{"compound": "triniobium octabromide", "system": "Hf(Nb) in a sheet, 1 of 9 replaced", "method": "r²SCAN", "remark": "doubtful", "electron work function [eV]": 4.50}
{"compound": "In2HfCl2Br4", "space_group": "No. 12", "system": "(110) facet, 11.7 Å slab", "method": "r²SCAN", "theoretical minimum direct band gap [eV]": 2.963}
{"compound": "ScIn4N5", "space_group": "No. 8", "system": "(010) facet, 3.5 Å slab", "method": "HSE", "surface energy γ [J m⁻²]": 1.27}
{"compound": "KMnCl3", "space_group": "P4/mbm", "system": "(100) surface, 10.3 Å film", "method": "SCAN+rVV10", "remark": "not the ground state", "electron affinity (EA) [eV]": 3.49}
{"compound": "La6CuSe5", "space_group": "No. 12", "system": "(010) facet, 19.1 Å slab", "method": "r²SCAN", "electron work function [eV]": 2.59}
{"compound": "AgIn2", "space_group": "No. 225", "system": "neutral Va(Ag), 24 atoms per supercell", "method": "r²SCAN", "average outward relaxation of the first-neighbor shell around the defect [Å]": -0.129, "largest displacement of a host atom [Å]": 0.129}
{"compound": "Na2HgF4", "space_group": "No. 12", "system": "(001) facet, 15.3 Å slab", "method": "r²SCAN", "electron affinity (EA) [eV]": 3.88}
{"compound": "In8Sn3", "space_group": "No. 12", "system": "(100) facet, 15.3 Å slab", "method": "r²SCAN", "nearest-neighbor distance averaged over all atoms [Å]": 3.131, "closest atom–atom distance [Å]": 3.047}
{"compound": "PuAl4", "space_group": "No. 74", "method": "r2SCAN+SOC", "remark": "not the ground state", "net magnetization [Bohr magnetons per atom]": 1.04}
{"compound": "CdO", "space_group": "Fm-3m", "system": "Bi substituting for Cd, 1 in 16", "method": "M11-L", "electronic density of states near the Fermi level (within about 0.4 eV) [states/eV per atom]": 0.051}
{"compound": "SnGe", "space_group": "No. 2", "system": "Sb(Sn) (site 2 of 3), 1 of 12 replaced", "method": "r²SCAN", "energy of substitution [eV]": 0.48}
{"compound": "HfGa2-type TiAl2", "system": "Zn(Ti), 1 of 8 replaced", "method": "r²SCAN", "electronic density of states near the Fermi level (within about 0.4 eV) [states/eV per atom]": 0.428}
{"compound": "LaZn2As2", "space_group": "P-3m1", "system": "(10-11) surface, 9.7 Å film", "method": "r2SCAN+rVV10", "electronic density of states near the Fermi level (within about 0.2 eV) [states/eV per atom]": 0.412}
{"compound": "RhCu5Al6", "space_group": "Cmmm", "system": "(010) surface, 12.6 Å film", "method": "r²SCAN", "electronic density of states near the Fermi level (within about 0.2 eV) [states/eV per atom]": 0.234}
{"compound": "Sr3Au9Ag2", "space_group": "No. 12", "method": "SCAN+rVV10", "electronic density of states near the Fermi level (within about 0.4 eV) [states/eV per atom]": 0.264}
{"compound": "Ti3Ni", "system": "(001) thin film, ≈8 Å thick, Ni → Fe substitution at the outermost Ni sites", "method": "HSE", "electronic density of states near the Fermi level (within about 0.2 eV) [states/eV per atom]": 0.727}
{"compound": "Ba4N2HBr", "space_group": "No. 166", "system": "neutral Va(Ba) (6-fold site), 32-atom supercell, referenced to the pure elements", "method": "PET-OMat-S (machine-learned potential)", "E_f [eV]": 3.29}
{"compound": "silicon", "space_group": "No. 206", "system": "Bi(Si), 1 of 64 replaced", "method": "r²SCAN", "length of lattice vector a [Å]": 6.673, "mean distance between the dopant and its 4 nearest neighbours [Å]": 2.682, "relative change in mean atomic volume [%]": 1.146}
{"compound": "CaLaPd4Ge2", "space_group": "No. 187", "system": "(11-20) facet, 6.5 Å slab", "method": "r²SCAN", "surface energy γ [J m⁻²]": 1.08}
{"compound": "RbSrCl2Br", "space_group": "P4/mbm", "system": "(100) surface, 11.4 Å film", "method": "SCAN", "electron affinity (EA) [eV]": 1.93}
{"compound": "pentatantalum trisilicide", "space_group": "No. 69", "system": "Ni(Si) (9-fold site), 1 of 12 replaced", "method": "r²SCAN", "electronic density of states near the Fermi level (within about 0.4 eV) [states/eV per atom]": 0.291}
{"compound": "Sr2Mn4Si3Ge", "space_group": "No. 38", "method": "GGA-PBEsol", "B0 [GPa]": 81}
{"compound": "CdI2-type silicon disulfide", "system": "Nb(Si), 11.1% Nb substitution", "method": "rVV10", "remark": "doubtful: the moment doesn't fit the electron count, so bands are partly filled on this k-mesh", "total magnetization of the cell [μB]": 0.779, "maximum local spin moment [μB]": 0.320}
{"compound": "CuCdAlTe3", "space_group": "No. 8", "system": "Hg(Cu), 1 of 6 replaced", "method": "r²SCAN", "theoretical widest DOS gap near the Fermi level EF [eV]": 0.854, "theoretical E_LUMO − E_HOMO [eV]": 0.000}